Simulation summary

(010) InAl2AsSb2 surface (space group Imm2), 19.4 Å thick layer by HISS -> E_vac − E_VBM 5.5 eV
(010) CuVO3 surface (space group Cm), 9.4 Å thick layer by GGA-PBEsol -> E_vac − E_VBM 4.9 eV